Within r2SCAN meta-GGA, the (100) surface of Cd4SSe2Te (space group I-42m) (12.2 Å film) (remark: doubtful: the cell's symmetry or starting geometry may have kept it from a lower structure) is found to have a surface energy σ of 0.7 J m⁻².

The (100) surface of RbCaSb (space group P4/nmm) (16.0 Å film) was studied in HSE06 hybrid DFT, where its surface energy σ equals 0.4 J m⁻².

Within r2SCAN+rVV10+SOC, the Pt₅Al (110) surface (space group P4/mmm, tetragonal) (9.8 Å thick film) (remark: doubtful: it includes the strain energy of another functional's geometry) is found to have a surface energy σ of 2.3 J m⁻².

Within r2SCAN meta-GGA, the (110) surface of GaO (space group Imm2) (11.5 Å film) is found to have a surface energy σ of 2.1 J m⁻².

Within r2SCAN+SOC, the Zr₂Ta₃Ge₄ (010) surface (space group P2₁/c, monoclinic) (13.9 Å thick film) (remark: doubtful: it includes the strain energy of another functional's geometry) is found to have a surface energy σ of 2.2 J m⁻².

the Pt₂Cu (100) surface (space group Cmcm, orthorhombic) (5.6 Å thick film) was studied in MEAM (force field), where its surface energy σ equals 2.0 J m⁻².

The (001) surface of BaSnS3 (space group Pnma) (21.8 Å film) was studied in PET-MAD-S 1.6 (machine-learned potential), where its surface energy σ equals 0.6 J m⁻².

Within DFT (PBEsol), the RhCuSe₄ (100) surface (space group P2/m, monoclinic) (4.8 Å thick film) is found to have a surface energy σ of 0.5 J m⁻².

Within r2SCAN meta-GGA, the Zn₂SeTe (110) surface (space group I4̄2d, tetragonal) (6.2 Å thick film) is found to have a surface energy σ of 0.4 J m⁻².

Within SG4, the (10-11) surface of Pt2Sn3 (space group R-3c) (8.3 Å film) (remark: doubtful: it includes the strain energy of another functional's geometry) is found to have a surface energy σ of 1.0 J m⁻².

Within HSE03, the NiGaO₃ (001) surface (space group R3̄, rhombohedral) (8.8 Å thick film) (remark: doubtful: it includes the strain energy of another functional's geometry) is found to have a surface energy σ of 0.6 J m⁻².

the Pd₂TeSe₆ (112̄0) surface (space group P3̄1m, trigonal) (10.1 Å thick film) was studied in HSE12s (remark: doubtful: it includes the strain energy of another functional's geometry), where its surface energy σ equals -0.2 J m⁻².

Within mBEEF, the (001) surface of BaPt4In6 (space group I-42m) (14.9 Å film) (remark: doubtful: it includes the strain energy of another functional's geometry) is found to have a surface energy σ of 1.0 J m⁻².

Within r2SCAN meta-GGA, the HfAuCuZn (110) surface (space group F4̄3m, cubic) (6.7 Å thick film) is found to have a surface energy σ of 1.7 J m⁻².

Within PET-OMAD-S (machine-learned potential), the Pb₄SnSe₂Te₃ (010) surface (space group Cm, monoclinic) (4.4 Å thick film) is found to have a surface energy σ of 0.2 J m⁻².

Within PET-OMat-S (machine-learned potential), the SrAg₂GaSi (100) surface (space group I4mm, tetragonal) (8.9 Å thick film) is found to have a surface energy σ of 0.7 J m⁻².